First-principles data

compound & space group & case & functional & remark & result \\
\hline
SnGe2Si4 & C2 & - & r2SCAN meta-GGA & - & lattice constant a 5.654 Å; lattice constant b 39.84 Å; lattice constant c 3.996 Å \\
Pb$_{2}$FeBiO$_{6}$ (010) surface & C2/m, monoclinic & 11.3 Å film & r²SCAN+rVV10 & not the ground state & largest spin moment on one atom 2.330 μB \\